DFT results

## orthorhombic Rb2AgAs (#63)
r2SCAN+rVV10 results
volume per atom: 32.2 Å³/atom

## triclinic LiLa5Si4ON10 (#1)
DFT (r2SCAN) results
volume per atom: 13.7 Å³/atom